First-principles data

According to vdW-DF, the P_Se defect (site 1 of 4) in W₂MoReSe₈ [Pmm2, #25] (substituted fraction x = 1/16) (remark: doubtful: the cells may differ in a second way, such as a distortion that only some of them made, so their differences needn't come from the stated change) has an electronic DOS in a window of about ±0.4 eV centered on the Fermi energy of 0.269 states/eV per atom.
According to PBEsol, a neutral Si vacancy (site 3 of 4) in GeSi2C3 [Cm] (36-atom cell) has an electronic DOS in a window of about ±0.4 eV centered on the Fermi energy of 0.242 states/eV per atom.
According to PBE, the In_Si defect in Co₂FeSi [Fm-3m, #225] (substituted fraction x = 1/8) (remark: doubtful) has an electronic DOS in a window of about ±0.4 eV centered on the Fermi energy of 0.677 states/eV per atom and a spin polarisation near the Fermi level of -41.13 %.
According to PBE, the W_Ti defect (3-fold site) in ordered TiTe₀.₂₅S₀.₇₅ [P-6m2, #187] (dopant: W, 6.25%) has an electronic DOS in a window of about ±0.4 eV centered on the Fermi energy of 0.725 states/eV per atom.
According to r2SCAN, the Bi_Te defect in Hf₂S₂SeTe [P3m1, #156] (substituted fraction x = 1/4) (remark: doubtful) has an electronic DOS in a window of about ±0.4 eV centered on the Fermi energy of 0.215 states/eV per atom.
According to LDA, the Ag_Cu defect in copper (substituted fraction x = 1/27) has an electronic DOS in a window of about ±0.4 eV centered on the Fermi energy of 0.282 states/eV per atom.
At the PBEsol level, Ta₂NbW₃ [Pm, #6] shows an electronic DOS in a window of about ±0.4 eV centered on the Fermi energy of 0.683 states/eV per atom.
At the PBEsol level, the In_Sn defect in ordered Sn₀.₅Ge₀.₅ [Pmma, #51] (dopant: In, 25%) shows an electronic DOS in a window of about ±0.4 eV centered on the Fermi energy of 0.174 states/eV per atom.
According to LDA, the neutral V_Cu defect in BaCuP [P6₃/mmc, #194] (supercell of 24 atoms) has an electronic DOS in a window of about ±0.4 eV centered on the Fermi energy of 0.312 states/eV per atom.
According to PBE+D3(BJ), NbW₂MoS₈ [P3m1, #156] (remark: doubtful) has an electronic DOS in a window of about ±0.4 eV centered on the Fermi energy of 0.187 states/eV per atom.
At the PBE+D3(BJ) level, a neutral Bi vacancy in Bi2Pd [I4/mmm] (27-atom cell) shows an electronic DOS in a window of about ±0.4 eV centered on the Fermi energy of 0.367 states/eV per atom.
At the BLYP level, Ti2GeSi3 [C2] shows an electronic DOS in a window of about ±0.4 eV centered on the Fermi energy of 0.354 states/eV per atom.
At the r2SCAN level, F substituting for O (site 7 of 8) in NbWTi2O8 [Pm] (12.5% F) shows an electronic DOS in a window of about ±0.4 eV centered on the Fermi energy of 0.473 states/eV per atom.
According to PBEsol, Sn substituting for Zr (site 1 of 2) in HfZr4N5 [R-3m] (25% Sn) has an electronic DOS in a window of about ±0.4 eV centered on the Fermi energy of 0.219 states/eV per atom.
At the rVV10 level, the Cr_Nb defect in NbWSe₄ [P-6m2, #187] (substituted fraction x = 1/4) shows an electronic DOS in a window of about ±0.4 eV centered on the Fermi energy of 0.304 states/eV per atom, a spin polarisation near the Fermi level of -32.31 %, a total spin magnetic moment of the cell of 2.34 μ_B and a maximum local spin moment of 1.866 μ_B.
According to PBE, Al substituting for Si in YTiSi [P4/nmm] (12.5% Al) has an electronic DOS in a window of about ±0.4 eV centered on the Fermi energy of 1.111 states/eV per atom.